Simulation summary

Crystal & Case & Method & Remark & Result \\
\hline
N2 adsorbed on Mo(110), with half a layer of O in threefold hollows (2×1) & coverage 0.89 per nm², intact & r2SCAN+rVV10 & - & shortest bond from adsorbate N to surface Mo 2.15 Å; largest change in N-N bond length on adsorption 0.014 Å \\
BuNH2 adsorbed on bare β-Mo2N(001) & coverage 0.69 per nm², intact & rev-vdW-DF2 & the surface is metastable, as it has a lower form & shortest bond from adsorbate N to surface Mo 2.28 Å \\